DFT results

SrLaCuGaO5 in Cm, #8
functional: r2SCAN meta-GGA
hole mass (normal to the bc plane): 0.28 m_e
hole mass (along c): 0.72 m_e

NaCr2MoF8 in C2/m, #12
functional: r2SCAN+U
hole mass (at 17° from [10−1]): 17 m_e
hole mass (along b): 39 m_e

Mg(SCN)2·4H2O in P2_1/c, #14
functional: r2SCAN+rVV10
hole mass (along c): 1.9 m_e
hole mass (along b): 6.3 m_e
hole mass (normal to the bc plane): 29 m_e

BaO in P6_3/m, #176
functional: r2SCAN+rVV10
hole mass (in the ab plane): 2.7 m_e
hole mass (along c): 1.5 m_e

Mg2FeRuO6 in R3, #146
functional: r2SCAN+U
hole mass (in the ab plane): 3.3 m_e
hole mass (along c): 3.5 m_e

CoAsTe in Pbca, #61
functional: r2SCAN meta-GGA
hole mass (along c): 0.39 m_e
hole mass (along a): 0.58 m_e
hole mass (along b): 1.1 m_e

NaGaTeS in I212121
functional: r2SCAN+rVV10
hole mass (along c): 0.36 m_e
hole mass (along a): 0.85 m_e
hole mass (along b): 1.1 m_e

SrYON in Pbcm
functional: r2SCAN meta-GGA
hole mass (along c): 0.22 m_e
hole mass (along b): 1.1 m_e
hole mass (along a): 28 m_e

USnS4 in C2/m, #12
functional: r2SCAN+rVV10
hole mass (at 8° from c): 0.97 m_e
hole mass (along b): 1.5 m_e
hole mass (at 8° from the normal to the bc plane): 9.1 m_e

BiRuSbO6 in P-31c
functional: r2SCAN meta-GGA
hole mass (in the ab plane): 2.3 m_e
hole mass (along c): 24 m_e

CuMnO3 in P-1, #2
functional: r2SCAN+U
hole mass (at 8° from [1−11]): 1.3 m_e
hole mass (at 14° from b): 2.6 m_e
hole mass (at 6° from [10−1]): 5.3 m_e

Pb2Cu(OH)2Cl3 in I4_1/acd, #142
functional: r2SCAN+rVV10
hole mass (in the ab plane): 15 m_e
hole mass (along c): 1.1 m_e